Computed values

the reaction CH2CCHC* → CH2CCC* + H* on Ni/Si-terminated NiSi(111) by RPBE//rev-vdW-DF2 -> forward barrier Ea,fwd, referenced to the adsorbed reactant 1.64 eV
amorphous InGaZnO4 quenched at 270 K/ps, O atom (bonded to 1 In and 2 Ga at 1.84 to 2.18 Å), defect-free, melt-quenched sample 4 by LAK on r2SCAN geometries (remark: such values missed their lab check; a learned potential made the glass) -> nuclear quadrupole coupling constant C_Q of ¹⁷O 5.46 MHz
amorphous SiO2 surface with an OH density of 4.1 nm⁻², HfI4 adsorbed on a full inhibitor layer of trimethoxy(propyl)silane (bound by Si(nPr)(OMe)3 + H* → SiC5H13O2* + CH4O; 2.8 per nm²), less one molecule per cell,, in-plane cell area 1.45 nm² by transition-state theory on rev-vdW-DF2//r2SCAN+rVV10 (remark: not checked against measurements; one patch of a glass that a learned potential made; the slab has a lower form; with estimated vibrations) -> Arrhenius activation energy Ea,des for desorption of the intact molecule, T = 250 °C 1.15 eV, log10[k_des,mol (s⁻¹)] at 150 °C 4.4, log10[k_des,mol (s⁻¹)] at 250 °C 7.1, log10[k_des,mol (s⁻¹)] at 350 °C 8.8
Si(100) (2×1) reconstructed surface with every dimer atom capped by one H, reaction Si-H* + TiI4 → Si-I* + TiHI3, 10 Pa gas pressure, 1.18 nm² cell by transition-state theory on r2SCAN+rVV10 (remark: this method missed its lab check on sticking probabilities) -> log10(r_net / s⁻¹) per site at 150 °C, competing reactions neglected -9.2, log10(r_net / s⁻¹) per site at 250 °C, competing reactions neglected -7.7, log10(r_net / s⁻¹) per site at 350 °C, competing reactions neglected -6.6, log10(r_net / s⁻¹) per site at 450 °C, competing reactions neglected -5.9
the reaction Ti(NH)I* → TiNI* + H* on N/Ti-terminated TiN(100) by RPBE//rev-vdW-DF2 (remark: this method puts whole depositions too far uphill) -> energy of reaction with all species adsorbed separately 0.84 eV
amorphous In-Ga-Zn-O (In:Ga:Zn = 3:1:2), O atom (bonded to 1 In and 2 Ga; 2.86 Å from the defect) at an O vacancy holding one H (charge +1; as H on metal; the missing O was bonded to 1 In, 1 Ga and 2 Zn; nearest metals Zn at 2.0 Å, Zn at 2.0 Å, In at 2.5 Å, Ga at 2.9 Å and Ga at 3.2 Å) by LAK on r2SCAN geometries (remark: such values missed their lab check; a learned potential made the glass) -> nuclear quadrupole coupling constant C_Q of ¹⁷O 4.69 MHz
hydroxylated m-ZrO2(-111) slab with 4.5 bridge-bonded OH per nm² of surface, O atom (in CH3O3S; bonded to S; accepting an H bond from O) of reacted MeSO3H (split into CH3O3S (on Zr) and H (on O)), 0.75 nm⁻² coverage by HSE06 ΔSCF on r2SCAN+rVV10 geometries (remark: its lab check passed, but had no case like this; other products may be lower) -> O 1s BE (vs. E_vac of the adsorbate-free surface, one-point calibration to experiment) 537.01 eV, O 1s core-level shift with respect to the substrate line 2.38 eV
Pca2₁ HfO2 with 3.12% Ni on cation sites, compensated by vacancies on 1.56% of O sites, unstressed, one Hf31NiO63 SQS, uniform polarization inversion, polar → tetragonal → reversed polar by r2SCAN+rVV10 (remark: the tetragonal structure is distorted) -> mean anion displacement relative to the cations 0.542 Å, effective anion charge averaged over the switching path -1.95 e
(50-54) twin in WC-type TaN by DFT (r2SCAN) (remark: a lower structure may exist) -> radius of the largest interstitial hole, to the nearest nucleus 2.12 Å
reaction Ru(cymene)(tmm)* → Ru(CH2C(CH)CH2)(cymene)* + H* on Ru(0001) precovered with 5.0 H per nm², 1.59 nm² cell, cymene: p-cymene, tmm: trimethylenemethane by harmonic transition-state theory on rev-vdW-DF2 (remark: this method missed its lab check on clean surfaces' barriers; the search may have missed a lower arrangement of the layer; may be too fast, as any rise to the separated fragments isn't counted) -> log10 of the forward rate constant in s⁻¹ at 200 °C 8.0, log10 of the forward rate constant in s⁻¹ at 300 °C 9.0, log10 of the forward rate constant in s⁻¹ at 400 °C 9.7
AlH2Cl/Ir(111) by r2SCAN+rVV10//rev-vdW-DF2 (remark: the same calculation in rev-vdW-DF2 missed its lab check; a bond is so stretched that an adsorbate may be little more than its pieces) -> adsorption energy ΔE_ads (exothermic negative) -4.77 eV, E_form (ref. Al(s), HCl(g), H2(g)) -4.87 eV
first transition state in the aqueous cleavage of the Ti-N bond of Ti(OH)3-NHTi(OH)3 (a cluster model of the oxidised surface of a nitride of Ti) by HCl, 3 further explicit waters, etchant at 1 mol/L, its parts already together, a path on which the metal first binds the new group; at this point: Ti-Cl forms by B3LYP-D4/C-PCM -> length of the Ti–N bond to the leaving group 2.146 Å, magnitude of the imaginary wavenumber 133 cm-1, length of the forming Ti–Cl bond 2.983 Å, attack angle relative to the bond to the leaving group 83 °